Calculated properties

r2SCAN+rVV10//rev-vdW-DF2 run on Mo(110) with an adlayer of Br atoms, slab cell with a surface area of 1.12 nm² (remark: at best metastable in rev-vdW-DF2; a forced packing, past saturation) finished: average formation energy per adsorbate with respect to Br2 gas, 12.5 adsorbates/nm² = -1.67 eV
RPBE//rev-vdW-DF2 run on Ir(111) with an adlayer of F atoms, slab cell with a surface area of 1.03 nm² (remark: at best metastable in rev-vdW-DF2; a forced packing, past saturation) finished: average formation energy per adsorbate with respect to F2 gas, 21.3 adsorbates/nm² = -0.92 eV